Computed values

Ga5AlP2Sb4 in C2, monoclinic, -2.4% (001) biaxial strain
functional: r2SCAN
average electron effective mass: 0.12 m₀